Q: What does r2SCAN+rVV10 give for tetrakis(dimethylamido)hafnium adsorbed on a full inhibitor layer of diethyl disulfide (bound by Et2S2 → 2 C2H5S*; 2.5 per nm²) on bare Ru(0001) (1.57 nm² cell) (remark: not checked against measurements)?
A: The molecular adsorption energy (negative if bound) is -0.69 eV.